Computed values

Calculations on a sheet of SnGeSe2 (P21/c) (1 layer) with r2SCAN+rVV10 yield an average electron effective mass of 0.24 m_e.
Calculations on Pb3CdSSe3 (Cm) with DFT (r2SCAN) (remark: doubtful) yield an average electron effective mass of 0.24 m_e.
Calculations on rhombohedral ScSbO3 (R3m) with hybrid DFT (HSE06) yield an average electron effective mass of 0.58 m_e.
Calculations on monoclinic SrPb2I6 (C2/m) with r2SCAN+rVV10 yield an average electron effective mass of 0.38 m_e.
With r2SCAN+D3(BJ), we obtain for triclinic InGaAl4P6 (P1) (remark: doubtful) an average electron effective mass of 0.34 m_e.
With DFT (r2SCAN), we obtain for orthorhombic Rb3Na6SbAs2O12 (I222) an average electron effective mass of 0.53 m_e.
Calculations on a two-dimensional crystal of rhombohedral zirconium disulfide (R-3m) (layer count 4) with HSE06+D3 yield an average electron effective mass of 0.48 m_e.
With DFT (r2SCAN), we obtain for monoclinic BaCaPdO3 (C2/c) an average electron effective mass of 0.45 m_e.
Calculations on BeZn4S3Te2 (R3m) with DFT (r2SCAN) yield an average electron effective mass of 0.20 m_e.
With DFT-PBEsol, we obtain for monoclinic Cd4Sn2SeS7 (Pm) an average electron effective mass of 0.20 m_e.
With SOGGA, we obtain for Cd2Hg2ZnS5 (Cm) an average electron effective mass of 0.06 m_e.
Calculations on Fr3HBrF (C2/m) with DFT-PBEsol yield an average electron effective mass of 0.45 m_e.
Calculations on a two-dimensional crystal of monoclinic Al2Se5 (C2/m) (layer number N = 1) with rVV10 yield an average electron effective mass of 0.32 m_e.
In experiments on C (diamond, Fd-3m), the electron mass is 0.386 m_e (single crystal, conductivity, time-resolved cyclotron resonance). Calculations on hexagonal diamond (carbon) with TASK yield an average electron effective mass of 0.35 m_e.
Calculations on a two-dimensional crystal of monoclinic indium sulfide (Cm) (layer number N = 1) with rVV10 (remark: doubtful) yield an average electron effective mass of 0.41 m_e.
Calculations on rhombohedral LaH2Cl (R-3m) with TASK yield an average electron effective mass of 2.60 m_e.
With DFT (LDA), we obtain for Cu2SiS3 (Imm2) (remark: doubtful: the gap is so narrow that the bands may be inverted) an average electron effective mass of 0.38 m_e.
Calculations on monoclinic CaMgO4 (P21/c) with DFT (r2SCAN) (remark: doubtful) yield an average electron effective mass of 1.96 m_e.
With DFT-PBEsol, we obtain for TiSnGe2O8 (Immm) an average electron effective mass of 0.99 m_e.
Calculations on rhombohedral ZrTiSnS6 (R3) with r2SCAN+D3(BJ) yield an average electron effective mass of 0.77 m_e.
Calculations on a two-dimensional crystal of β-copper(I) iodide (P-3m1) (layer count 3) with SCAN yield an average electron effective mass of 0.28 m_e.
Calculations on triclinic Fe4As4Te3Se (P1) with DFT-PBEsol yield an average electron effective mass of 1.12 m_e.
With DFT (r2SCAN), we obtain for tetragonal LiAl2In3S4Se4 (P-4) an average electron effective mass of 0.24 m_e.
Calculations on tetragonal CaB2C2 (I4/mcm) with DFT (LDA) yield an average electron effective mass of 0.64 m_e.